Calculated properties

* Hg3Ge2O5 (C2): DFT-r2SCAN density 7.67 g/cm³, energy above competing phases 50 meV/atom, cohesive energy 3.47 eV/atom
* Cr₂Ti₂CN₃ (P4/mmm): DFT-r2SCAN largest atomic moment 2.28 μB, magnetisation 0.02 T, size of the spin polarisation at Fermi level 7 %, lead of parallel spins over the best other order -28.7 meV per magnetic atom